Computed values

compound  space group  theory  result
rhombohedral Cu3NiCr8S16  R3m  DFT (r2SCAN)  Cu 3d contribution to N(E_F) in states per eV per Cu atom 0.47; Ni 3d contribution to N(E_F) in states per eV per Ni atom 1.11; Cr 3d contribution to N(E_F) in states per eV per Cr atom 0.28; S 3p contribution to N(E_F) in states per eV per S atom 0.31
monoclinic BiCuSe3  C2/m  r2SCAN+rVV10  Bi 6s contribution to N(E_F) in states per eV per Bi atom 0.014; Bi 6p contribution to N(E_F) in states per eV per Bi atom 0.14; Cu 3d contribution to N(E_F) in states per eV per Cu atom 0.33; Se 4p contribution to N(E_F) in states per eV per Se atom 0.33
monoclinic HfTi2Ni2Pd2As4  Pm  DFT (r2SCAN)  Hf 5d contribution to N(E_F) in states per eV per Hf atom 0.16; Ti 3d contribution to N(E_F) in states per eV per Ti atom 0.37; Ni 3d contribution to N(E_F) in states per eV per Ni atom 0.16; Pd 4d contribution to N(E_F) in states per eV per Pd atom 0.063; As 4s contribution to N(E_F) in states per eV per As atom 0.005; As 4p contribution to N(E_F) in states per eV per As atom 0.065
orthorhombic V12AuSi3  Pmmm  DFT (r2SCAN)  V 3d contribution to N(E_F) in states per eV per V atom 1.30; Au 5d contribution to N(E_F) in states per eV per Au atom 0.21; Si 3p contribution to N(E_F) in states per eV per Si atom 0.20